Calculated properties

HSE06 hybrid DFT gives Ga₄B₄P₅TeSb₂ (No. 1) (distant dopant pair) a calculated gap between filled and empty levels of 0.000 eV.

BEEF-vdW predicts that a neutral Ga vacancy defect (site 3 of 3) in Ga₆InP₇ (No. 44) (28-atom supercell, elemental reference states) (remark: doubtful: it includes the strain energy of another functional's geometry) has a formation energy of 4.1 eV.

HISS gives AlGaNiRu (No. 47) a density of states within about 0.4 eV of the Fermi level of 0.155 states/eV per atom.

r²SCAN+D3(BJ) predicts that the (100) surface of BaMg2O3 (Immm) (7.1 Å film) has an ionization energy of 4.7 eV.

TM gives the (001) surface plane of PtYbGe (No. 62) (film 3.7 angstroms in thickness) a work function of 3.0 eV.

DFT (PBEsol) predicts that Cr₄Ta₄TiHf₃ (No. 10) has a bulk modulus of 180 GPa.

vdW-DF2 gives a neutral Pd vacancy defect in AgPd₃Ca₂ (No. 166) (24 atoms per supercell) a density of states within about 0.4 eV of the Fermi level of 0.403 states/eV per atom.

r2SCAN meta-GGA gives the (0001) surface plane of Co₃Cr (No. 194) (film 7.8 angstroms in thickness) (remark: doubtful) a work function of 5.1 eV.

MGGAC predicts that a free-standing 2D crystal of MgCaP₂Se₆ (No. 146) (1L) has a mean electron effective mass of 0.47 m_e.

TASK predicts that an Al-on-Mg substitution (site 1 of 3) in ordered Mg₀.₆₂₅Zn₀.₃₇₅O (No. 166) (with 20% aluminum) has a calculated widest gap near the Fermi level of 2.616 eV and a calculated gap between filled and empty levels of 0.000 eV.

PET-OMAD-S (machine-learned potential) predicts that ordered Be₂Hf₀.₇₅Zr₀.₂₅ (No. 69) has a transverse speed of sound in a polycrystal of 3.319 km/s and an elastic Debye temperature of 464.6 K.

HSEsol predicts that the (100) surface plane of GaScY (No. 129) (film 10.6 angstroms in thickness) (remark: doubtful: it includes the strain energy of another functional's geometry) has a surface energy of 1.4 J/m2.

r2SCAN meta-GGA predicts that Au₂SrBa₃O (No. 71) has a formation energy of -1.3 eV/atom.

HISS gives a film, in (110) orientation, of Ru₃NbTi₂ (approximately 9 Å thick, {110} in cubic notation, with iridium replacing the outermost ruthenium) a calculated band gap of 0.0 eV.

optB88-vdW gives AsS (No. 12) a density of states within about 0.4 eV of the Fermi level of 0.120 states/eV per atom.

SevenNet-0 (machine-learned potential) predicts that La3Rh2In2Ga (Amm2) has a bulk modulus of 63 GPa.